DFT results

| Crystal | Space group | Functional | Total magnetic moment per atom [Bohr magnetons per atom] |
|---|---|---|---|
| CsRb2Br3 | I4/mmm | r²SCAN+rVV10 | 0.00 |
| CaLiNaCl4 | Cc, no. 9 | r²SCAN+rVV10 | 0.00 |